a (111)-oriented Sc<sub>3</sub>WRu<sub>4</sub> surface (No. 229) was studied in r2SCAN meta-GGA, where its surface energy equals 2.53 J/m².
a (11-24)-oriented CaCuP surface (No. 194) was studied in r2SCAN+rVV10, where its surface energy equals 1.21 J/m².
a (102)-oriented Li<sub>3</sub>Ta<sub>8</sub>Os<sub>3</sub>Ir<sub>5</sub>Sn<sub>5</sub>Ge<sub>3</sub> surface (No. 25) was studied in r2SCAN meta-GGA (remark: perhaps lowered by a distortion), where its surface energy equals 2.25 J/m².
Within GGA-PBEsol, a (0001)-oriented Cu<sub>4</sub>S<sub>3</sub> surface (No. 176) is found to have a surface energy of 0.39 J/m².
a (102)-oriented Si<sub>3</sub>O<sub>6</sub>S surface (No. 4) was studied in r2SCAN meta-GGA, where its surface energy equals 1.69 J/m².
Within r2SCAN+rVV10, a (110)-oriented BaAl<sub>2</sub>Te<sub>4</sub> surface (No. 70) (remark: may be polar) is found to have a surface energy of 0.50 J/m².
The (100) surface of La5YTi6Sb6O36 (C2) was studied in r2SCAN meta-GGA, where its surface energy equals 1.23 J/m².
a (110)-oriented Mg<sub>23</sub>Cd<sub>7</sub>AuGaO<sub>32</sub> surface (No. 8) was studied in r2SCAN meta-GGA, where its surface energy equals 1.20 J/m².
In experiments on GaAs (F-43m), the surface energy is 0.87 J/m² ((110) face, fracture energy, fracture experiments). a (010)-oriented GaAs surface (No. 62) was studied in r2SCAN+rVV10, where its surface energy equals 0.60 J/m².
Within r2SCAN+rVV10, a (010)-oriented NaGaOS surface (No. 36) is found to have a surface energy of 0.34 J/m².
a (131)-oriented TaNiB<sub>2</sub> surface (No. 63) (nonmagnetic calculation) was studied in GGA-PBEsol, where its surface energy equals 2.77 J/m².
Within r2SCAN meta-GGA, a (211)-oriented LuScAl<sub>2</sub>O<sub>6</sub> surface (No. 26) is found to have a surface energy of 1.71 J/m².
The (12-32) surface of AgAu6Sc7O14 (R-3) was studied in r2SCAN meta-GGA, where its surface energy equals 0.82 J/m².
a (101)-oriented LaCo<sub>3</sub>Ga<sub>4</sub> surface (No. 123) was studied in r2SCAN meta-GGA, where its surface energy equals 1.32 J/m².
Within r2SCAN meta-GGA, a (001)-oriented CaScHf<sub>2</sub>N<sub>4</sub> surface (No. 74) is found to have a surface energy of 1.32 J/m².
Within r2SCAN meta-GGA, a (2-1-12)-oriented Ni<sub>6</sub>Cr<sub>2</sub>O<sub>9</sub> surface (No. 162) is found to have a surface energy of 1.19 J/m².
a (11-20)-oriented RbTaO<sub>3</sub> surface (No. 194) was studied in r2SCAN meta-GGA, where its surface energy equals 0.58 J/m².
The (101) surface of NaPaO3 (P4/nmm) was studied in r2SCAN+rVV10, where its surface energy equals 0.67 J/m².
Within r2SCAN meta-GGA, a (11-23)-oriented ZrWGe<sub>4</sub> surface (No. 181) is found to have a surface energy of 1.35 J/m².
Within r2SCAN+rVV10, a (11-20)-oriented hexagonal YGaO<sub>3</sub> surface (No. 185) is found to have a surface energy of 1.08 J/m².
The (110) surface of LaWB4 (Pbam) was studied in r2SCAN meta-GGA, where its surface energy equals 2.11 J/m².
The (001) surface of Fe14BeZn (P4/mmm) was studied in r2SCAN meta-GGA, where its surface energy equals 1.73 J/m².
Within r2SCAN meta-GGA, a (0001)-oriented CsSc<sub>3</sub>Th<sub>2</sub>S<sub>6</sub> surface (No. 166) is found to have a surface energy of 0.35 J/m².
Within r2SCAN meta-GGA, a (010)-oriented Al<sub>4</sub>SiC<sub>4</sub> surface (No. 58) (remark: may be polar) is found to have a surface energy of 2.06 J/m².
a (001)-oriented ZnIr<sub>2</sub>S<sub>4</sub> surface (No. 62) was studied in r2SCAN meta-GGA, where its surface energy equals 0.92 J/m².
Within r2SCAN+rVV10, a (0001)-oriented LaCuTeSe surface (No. 156) (remark: may be polar) is found to have a surface energy of 0.45 J/m².
a (100)-oriented AlSbO<sub>4</sub> surface (No. 65) was studied in r2SCAN meta-GGA, where its surface energy equals 0.81 J/m².
The (11-20) surface of Be4As2O (R-3) was studied in r2SCAN+rVV10, where its surface energy equals 0.64 J/m².
Within r2SCAN meta-GGA, a (001)-oriented Mg<sub>2</sub>RuO<sub>4</sub> surface (No. 91) is found to have a surface energy of 1.39 J/m².
Within r2SCAN meta-GGA, a (010)-oriented fergusonite GdTaO<sub>4</sub> surface (No. 15) is found to have a surface energy of 0.78 J/m².
Within GGA-PBEsol, a (010)-oriented MnAg<sub>3</sub>In<sub>2</sub> surface (No. 6) is found to have a surface energy of 0.78 J/m².
a (02-21)-oriented Tl<sub>4</sub>ZrTe<sub>4</sub> surface (No. 148) was studied in r2SCAN+rVV10, where its surface energy equals 0.31 J/m².